Crystal	Space group	Theory	Remark	Tm spin moment [μ_B]	measured
hcp Tm	P63/mmc	GGA-PBE	4f moments left out	0.00	ordered moment = 7 μB (hexagonal, for Tm, neutron diffraction)